| formula | space group | theory | remark | result |
|---|---|---|---|---|
| Sr2PtSn2 | C2/m | r2SCAN | - | interband ε2 (0.5 eV) 29; interband ε2 (0.75 eV) 20; interband ε2 (1 eV) 14; interband ε2 (1.25 eV) 13; interband ε2 (1.5 eV) 15; interband ε2 (2 eV) 12 |
| nisbite (nickel diantimonide) | - | r2SCAN | - | mean Bader charge (Ni) -0.30 e; mean Bader charge (Sb) 0.15 e |
| Ca2MgAu9Zn2 | C222 | r2SCAN | - | nearest neighbours (Au–Zn) 2.67 Å; nearest neighbours (Mg–Zn) 2.67 Å; nearest neighbours (Au–Au) 2.80 Å; nearest neighbours (Ca–Au) 2.98 Å |
| LaPd2Au | R-3m | r2SCAN | - | absorption of a small sphere in water (400 to 700 nm) 18 μm²/μm³; absorption of a small sphere in water (700 to 1350 nm) 6.8 μm²/μm³ |
| CsLaMgBr6 | P-31c | r2SCAN+rVV10 | - | hole mass (in the ab plane) 5.0 m_e; hole mass (along c) 26 m_e |
| NaBaTbCl6 | P-31c | r2SCAN+rVV10 | - | distance to the next valence band 0.00 eV |
| AgTeS2O8 | C2/m | r2SCAN+rVV10 | - | field gradient Vzz (Ag) 4.16 ×10²¹ V/m²; field gradient's asymmetry (Ag) 0.24; field gradient Vzz (Te) -89.7 ×10²¹ V/m²; field gradient's asymmetry (Te) 0.08; field gradient Vzz (S) -4.56 ×10²¹ V/m²; field gradient's asymmetry (S) 0.49 |
| Hf4CuGa | P4/mcc | r2SCAN | - | plasma frequency 3.22 eV; rms Fermi velocity 2.66 ×10⁵ m/s; resistivity times mean free path 14.2 ×10⁻¹⁶ Ω m²; lowest plasma frequency 2.34 eV; highest plasma frequency 4.50 eV; resistivity times mean free path along best axis 7.74 ×10⁻¹⁶ Ω m² |
| C12H12N2O6 | P-1 | r2SCAN+rVV10 | - | mean Bader charge (C) 0.58 e; mean Bader charge (H) 0.27 e; mean Bader charge (O) -1.24 e; mean Bader charge (N) -1.37 e |
| MgRhCu2 | I-4m2 | r2SCAN | - | states at the Fermi level 0.41 per eV per atom |
| CsRbB2Cl8 | P-3 | r2SCAN+rVV10 | - | mean Bader basin volume (Cs) 38.0 Å³; mean Bader basin volume (Rb) 29.4 Å³; mean Bader basin volume (B) 2.5 Å³; mean Bader basin volume (Cl) 31.5 Å³ |
| CsCl-type neptunium arsenide | - | r2SCAN | elastically unstable | density 11.3 g/cm³ |